DFT results

When randomly placed interstitial O atoms in TiSi (space group Pnma) (12.0 per 100 lattice sites) is calculated with GGA-PBEsol (remark: a cell changed shape, which a film might not allow), the typical O–O nearest-neighbor distance is 3.34 angstrom, the typical nearest-neighbor distance from O to Si is 1.71 angstrom, the typical nearest-neighbor distance from O to Ti is 1.98 angstrom, the typical Si–Si nearest-neighbor distance is 2.42 angstrom, the typical nearest-neighbor distance from Si to Ti is 2.55 angstrom and the typical Ti–Ti nearest-neighbor distance is 3.16 angstrom.